First-principles data

r2SCAN run on AlTi₂N [P6₃/mmc, hexagonal], Bᵢ diffusion, at the highest-energy saddle point for 3D diffusion, B coordinated by 2 N finished: shortest boron-nitrogen distance = 1.46 Å, d(B–nearest ideal Ti site) = 1.45 Å, jump length λ of the boron atom = 1.40 Å